DFT results

* a-Al₂O₃ (7.2 F/nm²), etch step HBr(g) → Br (on 1 Al) + H (on 1 O), with the surface's O-Al and O-Al parted (HBr splitting its H-Br bond, starting over Al and O), 1.11 nm² surface cell: r2SCAN+rVV10 (remark: a surface atom is also pulled from its site; one patch of a glass that a learned potential made; the surface is metastable, as it has a lower form) change in the cell's outward dipole (with the products adsorbed, from the surface before the step) -0.06 e Å
* hydrogen-passivated Ge(100)-2×1 surface with one hydrogen atom on each dimer atom, etch step (*Ge)2(*GeH)Ge• + COF2(g) → (*Ge)2(*GeH)GeF + COF(g) (the dangling bond taking F from COF2), 1.28 nm² surface cell: r2SCAN+rVV10 change in the cell's outward dipole (at the transition state, from the surface before the step) -0.19 e Å, Hirshfeld charge of the reacting Ge atom (at the transition state) 0.11 e, Hirshfeld charge of the reacting C atom (at the transition state) 0.22 e, Hirshfeld charge of the reacting F atom (at the transition state) -0.11 e, change in the cell's outward dipole (after the step, with any gaseous product gone, from the surface before the step) -0.20 e Å
* α-cristobalite SiO₂(101) surface with 4.9 single silanol groups/nm², reaction O-SiCl3* + H2O + pyridine → O-SiCl2(OH)* + pyridine·HCl (co-reactant's ligand exchange; following O-H* + SiCl4 → O-SiCl3* + HCl; the grafted Si is bonded to one O of the surface), 1.63 nm² supercell: r2SCAN+rVV10 change in the cell's outward dipole (after the step, with any gaseous product gone, from the surface before the step) 0.39 e Å
* H-covered Si(110) with one adatom bound to each topmost Si, etch step (*Si)(*SiH)2SiI + HI(g) → (*SiH)2SiI2 + *SiH (HI breaking the Si-Si back bond), 1.25 nm² surface cell: r2SCAN+rVV10 change in the cell's outward dipole (at the transition state, from the surface before the step) -0.26 e Å, Hirshfeld charge of the reacting I atom (at the transition state) 0.01 e, Hirshfeld charge of the reacting H atom (at the transition state) -0.03 e, change in the cell's outward dipole (with the products adsorbed, from the surface before the step) -0.11 e Å